First-principles data

Crystal; Symmetry; Case; measured; Method; Remark; net magnetization [μB/atom]
MnIr3Al2; P-3m1; spins up-up-down-down; -; DFT-LDA; -; 0.0
vanadium oxydibromide; Immm; alternating spin-up and spin-down (110) planes; -; rev-vdW-DF2; -; 0.0
intermetallic TmCd3; Pm-3m; -; -; PBEsol+U; -; 0.3
intermetallic Fe5Pt4Ni; P4/mmm; -; -; rev-vdW-DF2; -; 1.6
C4H12Cl2CoN20; P4nc; under 8 GPa pressure; -; HSE06 hybrid DFT; -; 0.0
intermetallic TiCr2Pd9; P4/mmm; -; -; DFT-LDA; -; 0.5
lead iron tantalate; P4/mmm; (110) in-plane biaxial strain of -3.6%; -; HSE06 hybrid DFT; not the ground state; 0.5
intermetallic CrIr3; Pm-3m; uniaxially strained by +0.75% along [111]; -; WC; -; 0.3
intermetallic Ti2FeCo; P4/mmm; -; -; mBEEF; doubtful; 0.3
K2BaIrO4; I-4m2; +2% biaxial strain in the (001) plane; -; r2SCAN meta-GGA; -; 0.0
lutetium titanium niobium oxide (Lu2TiNbO7); Cmcm; -; -; mBJ; -; 0.1
epsilon carbide (Fe3C); -; (0001) in-plane biaxial strain of -1.5%; unstrained Fe3C (cementite, Pnma): saturation moment per atom 1.2 μB (291 K, average per Fe atom at 18 C); SCAN; -; 1.6
lithium vanadium fluoride (Li2VF6); P-31m; -; -; DFT (PBEsol); -; 0.1
CdCr2GeO6; R3; -; -; DD-RSH-CAM; -; 0.6
zirconium ruthenium nitride (ZrRu2N); P4/nmm; -; -; vdW-DF2; -; 0.2
scandium nickel oxide (ScNiO3); Pnma; moments aligned ferromagnetically; -; TASK; -; 0.2
chromium copper zinc nitride (CrCu2ZnN); P4/mmm; (001) in-plane biaxial strain of -3%; -; r2SCAN meta-GGA; -; 0.6
Mg2GdLi; I4/mmm; -; -; HSEsol; -; 0.0
intermetallic Cd3Y4Fe2; P2/m; moments aligned ferromagnetically; -; SCAN+rVV10; -; 0.4
intermetallic Sc3CoRh2Pt6; C2/m; (001) in-plane biaxial strain of -2.4%; -; HSE06 hybrid DFT; -; 0.3
nickel chromium tin oxide (NiCr2SnO6); R3; -; -; PBEsol+SOC; -; 0.4
CoPd4Ni2Cu; P4mm; +1% biaxial strain in the (001) plane; -; HSE06 hybrid DFT; doubtful: it relaxed to a cell whose proportions differ from the given one's by over 8%; 0.7
rubidium cobalt fluoride (Rb2CoF4); I4/mmm; uniaxially strained by -1% along [110]; -; r2SCAN meta-GGA; -; 0.4
C20H16Br4FeS8Se8; P-1; (010) in-plane biaxial strain of -0.8%; -; HSE06+D3(BJ); -; 0.1